DFT results

With r2SCAN meta-GGA, we obtain for orthorhombic SrMg5Ga2 [Immm] a colour CIELAB (L*) of 84, a colour CIELAB (a*) of 1, a colour CIELAB (b*) of -2 and a colour CIELAB (C*) of 3. With r2SCAN meta-GGA, we obtain for orthorhombic Mg3Au4Al4 [Immm] a shear modulus of 25.3 GPa, a Young's modulus of 69.6 GPa, a Poisson ratio of 0.38, a density of 7.93 g/cm³, a hydrostatic bulk modulus of 95.1 GPa and a universal anisotropy index of 1.2. With r2SCAN meta-GGA, we obtain for Ca5Pd2Bi [I4/mcm] a field gradient Vzz (Pd) of -5.96 ×10²¹ V/m², a field gradient's asymmetry (Pd) of 0.56, a quadrupole coupling size (Pd) of 95.1 MHz, a highest NQR line (Pd) of 27.1 MHz, a field gradient Vzz (Bi) of 6.28 ×10²¹ V/m² and a field gradient's asymmetry (Bi) of 0.00. Calculations on monoclinic Rb3Ba2NpS6 [C2/m] with r2SCAN+rVV10 yield a field gradient Vzz (Ba) of 7.95 ×10²¹ V/m², a field gradient's asymmetry (Ba) of 0.07, a quadrupole coupling size (Ba) of 45.4 MHz and a highest NQR line (Ba) of 22.7 MHz.